Computed values

At the PET-MAD-S 1.6 (machine-learned potential) level, the (100) surface of RhPt5 (Cmmm) (3.9 Å film) shows a surface energy γ of 2.2 J m⁻².
At the DFT (PBEsol) level, a (10-11)-oriented SrLa2 surface (P-3m1, No. 164) (d_slab = 9.3 Å) shows a surface energy γ of 0.7 J m⁻².
According to optB86b-vdW, the (0001) surface of hcp Ca (P63/mmc) (9.6 Å film) (remark: doubtful: it includes the strain energy of another functional's geometry) has a surface energy γ of 0.5 J m⁻².
According to optPBE-vdW, a (110)-oriented HfRhCuAl surface (F-43m, No. 216) (d_slab = 8.8 Å) (remark: doubtful: it includes the strain energy of another functional's geometry) has a surface energy γ of 1.7 J m⁻².
According to BEEF-vdW, a (001)-oriented Ag4SnSe5 surface (I4/m, No. 87) (d_slab = 5.5 Å) (remark: doubtful: it includes the strain energy of another functional's geometry) has a surface energy γ of 0.3 J m⁻².
According to r2SCAN meta-GGA, a (100)-oriented Rh6CoPt2 surface (C2/m, No. 12) (d_slab = 5.4 Å) has a surface energy γ of 2.6 J m⁻².
At the optPBE-vdW level, a (11-20)-oriented La2Rh surface (R-3m, No. 166) (d_slab = 10.6 Å) (remark: doubtful: it includes the strain energy of another functional's geometry) shows a surface energy γ of 1.0 J m⁻².
At the HSE06 hybrid DFT level, a (11-20)-oriented NaRhS2 surface (P-3m1, No. 164) (d_slab = 7.2 Å) (remark: doubtful: it includes the strain energy of another functional's geometry) shows a surface energy γ of 1.1 J m⁻².
At the DFT (PBEsol) level, the (11-20) surface of K5AuP2 (R-3m) (5.6 Å film) shows a surface energy γ of 0.3 J m⁻².
At the PET-OMAD-S (machine-learned potential) level, a (100)-oriented ZrNb2C2 surface (Immm, No. 71) (d_slab = 6.4 Å) shows a surface energy γ of 3.3 J m⁻².
At the SOGGA level, a (11-20)-oriented InAlO3 surface (R3c, No. 161) (d_slab = 10.3 Å) (remark: doubtful: it includes the strain energy of another functional's geometry) shows a surface energy γ of 1.5 J m⁻².
According to r2SCAN meta-GGA, the (110) surface of Sc2RuSn (P4/mmm) (6.8 Å film) has a surface energy γ of 1.4 J m⁻².